Calculated properties

* ordered Ge$_{0.1}$Si$_{0.9}$ (I$\bar{4}$m2), under uniaxial strain of -1.6% in the [100] direction: Tersoff (force field) ΔE vs. the undeformed cell 2.258 meV/atom, uniaxial stress σ (positive in tension) -2.208 GPa
* ordered CuIn$_{0.5}$Ga$_{0.5}$Se$_{2}$ (I$\bar{4}$), ε$_{biax}$ = -2% in the (001) plane: DFT (PBE) ΔE vs. the undeformed cell 4.410 meV/atom, mean in-plane normal stress in the tension-positive convention -1.416 GPa
* MoSeTe (R3m), ε$_{biax}$ = -2.4% in the (0001) plane: PBE+D3(BJ) ΔE vs. the undeformed cell 15.50 meV/atom, mean in-plane normal stress in the tension-positive convention -4.804 GPa
* LaYGa2O6 (R32), +2% uniaxial strain along [0001]: PET-OMat-S (machine-learned potential) ΔE vs. the undeformed cell 3.210 meV/atom, uniaxial stress σ (positive in tension) 4.323 GPa
* zinc-blende germanium carbide (F$\bar{4}$3m), ε$_{biax}$ = -2% in the (001) plane: DFT (PBEsol) ΔE vs. the undeformed cell 11.35 meV/atom, mean in-plane normal stress in the tension-positive convention -7.777 GPa
* InAl$_{2}$N$_{3}$ (Cmc2$_{1}$), under uniaxial strain of -0.75% in the [001] direction: PET-OMat-S (machine-learned potential) ΔE vs. the undeformed cell 0.489 meV/atom, uniaxial stress σ (positive in tension) -1.690 GPa
* Hf$_{2}$SnS$_{3}$Se$_{3}$, two-dimensional (2D) nanosheet, +3% in-plane biaxial strain: PET-MAD-S 1.6 (machine-learned potential) ΔE vs. the undeformed cell 17.20 meV/atom, mean normal membrane stress (tension positive) 2.182 N/m
* ordered Ga$_{0.5}$Al$_{0.5}$As$_{0.5}$Sb$_{0.5}$ (R3m), ε$_{biax}$ = -0.8% in the (0001) plane: DFT (PBE) ΔE vs. the undeformed cell 1.347 meV/atom, mean in-plane normal stress in the tension-positive convention -0.944 GPa